Calculated properties

crystal & symmetry & system & functional & result \\
\hline
Zr3Nb4N8 & Cm & - & DFT-r2SCAN & density 7.11 g/cc; cohesive energy per atom 6.93 eV per atom \\
Ca5(BO3)3F & Cm & - & DFT-r2SCAN & density 2.91 g/cc; E_hull (compound itself excluded from the hull) 4 meV/atom; cohesive energy per atom 6.31 eV per atom \\
NiCuSi2 & P-3m1 & - & DFT-r2SCAN & ΔEf -0.16 eV per atom \\
Y2Fe3RhGe4 & P-4m2 & double counting: fixed, bands: r2scan, kelvin: 600 & r2SCAN+DMFT at 600 K with a fixed double counting, paramagnetic & DMFT spectral gap in the paramagnetic state 0.0 eV \\
Na2FeAlMo2O10 & P-6m2 & - & r2SCAN+U & ΔEf -2.15 eV per atom \\
YSc4N5 & P63/mmc & - & DFT-r2SCAN & density 3.96 g/cc; E_hull (compound itself excluded from the hull) 161 meV/atom; cohesive energy per atom 6.39 eV per atom \\
DyYb & P-6m2 & - & DFT-r2SCAN & density 8.54 g/cc; electronic DOS g(EF) 1.199 per eV per atom \\
NbPO5 & C2221 & - & DD-RSH-CAM with spin-orbit coupling & computed smallest vertical gap relative to the band gap Eg, both from DD-RSH-CAM 0.03 eV \\